First-principles data

[HSE03+SOC] ordered Mg0.5Cd0.5 (space group P4/mmm, no. 123), lattice parameters set to PdCd values (remark: doubtful): mean Fermi velocity = 12.93 10⁵ m/s
[MACE-MPA-0 (machine-learned potential)] TeTi3 (space group Cmcm, no. 63): lowest optical phonon at the zone centre (negative if imaginary) = 59.43 cm⁻¹
[evGW@r2SCAN] ordered Sc0.5In0.5N (space group R3m, no. 160), uniaxially strained by +1.5% along [0001], zero transverse strain: calculated band gap = 2.22 eV
[GFN1-xTB (tight binding)] ZrTi2SnS8 (space group P2/m) (remark: doubtful: it relaxed to a cell whose proportions differ from the given one's by over 8%): density of states within about 0.4 eV of the Fermi level = 0.897 states/eV per atom